Simulation summary

Task: estimate the r2SCAN+rVV10 result for B2O11Si4 [No. 1].
Answer: energy of exfoliation 13.6 meV/Å^2

Task: estimate the r2SCAN+rVV10 result for PtSbTe4 [P2/m].
Answer: energy of exfoliation 23.5 meV/Å^2 and exfoliation energy per unit area without the van der Waals term 6.3 meV/Å^2

Q: What does r2SCAN+D4 give for B2TeO6 [P-1]?
A: The energy of exfoliation is 18.4 meV/Å^2 and the exfoliation energy per unit area without the van der Waals term is 6 meV/Å^2.